Crystal; Space group; System; Theory; Remark; Result
WMo3Se8; Pmm2; -3.6% biaxial strain in the (010) plane; GFN1-xTB (tight binding); doubtful: it relaxed to a cell whose proportions differ from the given one's by over 8%; V/N 18.5 Å³ per atom
Al2TeSe; R3m, no. 160; -; PBE+D3(BJ); -; "ρ 3.949 g/cm^3; average nearest-neighbor distance 2.549 angstrom; unit-cell edge length a 3.902 angstrom; cell parameter along the c axis 24.92 angstrom; average Al-site bond length (4 nearest neighbors) 2.565 angstrom"
SnCdO2; Cm; -; rev-vdW-DF2; -; "ρ 6.995 g/cm^3; average nearest-neighbor distance 2.245 angstrom; unit-cell edge length a 4.749 angstrom; b-axis lattice constant 4.635 angstrom; cell parameter along the c axis 11.37 angstrom; β (conventional cell) 93.44 degrees"
PtMoS4; P-6m2, no. 187; constrained to the MoPtSe4 lattice; LDA; -; N(E) within ~0.2 eV of EF 0.444 states/eV per atom
Ni4TiAs2; P42/mnm, no. 136; uniaxial strain ∥ [110]: +3%; PBE; -; "N(E) within ~0.4 eV of EF 0.816 states/eV per atom; strain energy Es 5.204 meV/atom; uniaxial stress (tension positive) 3.984 GPa"
In6AlP5As2; R3m; -; GFN1-xTB (tight binding); without LO-TO splitting; maximum zone-center phonon frequency (no LO-TO splitting) 365 cm⁻¹
Al4GaBN6; P3m1, no. 156; -; PBEsol; -; conduction-band effective mass 0.32 m₀
GeSi2O6; C2/c; -; MACE-MPA-0 (machine-learned potential); -; V/N 11.3 Å³ per atom